PBEsol predicts that AgCrMn3O8 (C2/m, no. 12) has a largest single-site spin moment (m_max) of 2.711 μ_B.
r²SCAN gives Pd3Li3Al2 (Pmm2) a calculated Eg of 0.00 eV.